Calculated properties

[r²SCAN+rVV10] amorphous Al2O3 surface bearing 7.2 OH groups per nm², reaction [C2H5S2]* + MoO2Cl2 → Cl* + [C2H5S2]MoO2Cl at a full inhibitor layer of 1,2-ethanedithiol (bound by ethanedithiol + OH* → C2H5S2* + H2O; 2.7 per nm²), supercell area of 1.11 nm² (remark: an unconfirmed saddle; one patch of a glass that a learned potential made; the slab has a lower form): net Bader charge of the reacting Al atom at the TS = 2.56 e, net Bader charge of the reacting S atom at the TS = -0.56 e, net Bader charge of the reacting Mo atom at the TS = 2.41 e, net Bader charge of the reacting Cl atom at the TS = -0.69 e
[r²SCAN+rVV10] α-cristobalite SiO2(101) with 4.9 single silanols per nm², reaction O-AlMe2* + N2O → O-AlMe(OMe)* + N2 (oxidant's insertion; following O-H* + AlMe3 → O-AlMe2* + CH4; the grafted Al is bonded to one O and one OH of the surface), 1.63 nm² cell: net Bader charge of the reacting Al atom at the saddle point = 2.50 e, net Bader charge of the reacting C atom at the saddle point = -0.48 e, net Bader charge of the reacting N atom at the saddle point = 0.08 e, net Bader charge of the reacting O atom at the saddle point = -0.64 e
[r²SCAN+rVV10] unpassivated clean AlAs(110) surface, reaction AsH2C(CH3)3(g) → AsHC(CH3)3* + H* (dissociative adsorption; AsHC(CH3)3 goes to the Al atom and H to the As atom) at two bonded surface atoms (bare Al and bare As), surface supercell of 1.36 nm²: net Bader charge of the reacting Al atom at the saddle point = 2.06 e, net Bader charge of the reacting H atom at the saddle point = -0.01 e
[r²SCAN+rVV10] amorphous InGaZnO4 with 6.9 OH groups per square nanometer, reaction O-AlEt2* + H2O → O-AlEt(OH)* + C2H6 (co-reactant's ligand exchange; following O-H* + AlEt3 → O-AlEt2* + C2H6; the grafted Al is bonded to one O and one OH of the surface), surface supercell of 1.16 nm² (remark: one patch of a glass that a learned potential made; the reference surface relaxed to a lower form): net Bader charge of the reacting Al atom at the saddle point = 2.48 e, net Bader charge of the reacting C atom at the saddle point = -0.59 e
[r²SCAN+rVV10] RuAl(110) with 1.0 Br per nm² on its terrace, etch step *AlBr + *Br → AlBr2(g) (the Al is an adatom, and takes Br from the terrace), 1.00 nm² cell (remark: its electronic state is in doubt; r2SCAN+rVV10's magnetism here may be an artefact): Bader charge of the reacting Al at the TS = 1.93 e, Bader charge of the reacting Br at the TS = -0.76 e
[r²SCAN+rVV10] AlN(10-10), with one NH2 on each top Al and one H on each top N, reaction N-H* + N-AlEt2* → (N)2AlEt* + C2H6 (later ligand exchange; following N-H* + AlEt3 → N-AlEt2* + C2H6; the grafted Al is bonded to one N and one NH2 of the surface), 0.93 nm² cell: net Bader charge of the reacting Al atom at the saddle point = 2.44 e, net Bader charge of the reacting C atom at the saddle point = -0.54 e
[r²SCAN+rVV10] α-AlF3(01-12) decorated with a single added AlF3 unit, ligand transfer F* + SiCl2(CH3)2 → Cl* + SiFCl(CH3)2, which hands Cl to the added Al atom (originally bonded to 5 F), cell area 1.92 nm²: Bader charge of the reacting Al at the TS = 2.63 e, Bader charge of the reacting F at the TS = -0.91 e, Bader charge of the reacting Si at the TS = 2.95 e, Bader charge of the reacting Cl at the TS = -0.75 e
[r²SCAN+rVV10] bare Cu(111) surface, reaction AlMe2(OiPr) → AlMe(OiPr)* + Me* (AlMe2(OiPr) = isopropoxodimethylaluminium) at a full inhibitor layer of butanethiol (bound by BuSH → C4H9S* + ½ H2; 6.1 per nm²), less one molecule per cell,, supercell area of 1.48 nm²: net Bader charge of the reacting Al atom at the TS = 2.38 e, net Bader charge of the reacting C atom at the TS = -0.61 e